First-principles data

Formula & Symmetry & Case & Functional & Relative change in volume ΔV/V0 [%] \\
\hline
cristobalite-type boron phosphate & - & under an applied pressure of 12 GPa & r2SCAN & -14.41 \\
trigonal TiSnS2Se2 & P3m1, No. 156 & under an applied pressure of 8 GPa & r2SCAN+rVV10 & -13.81 \\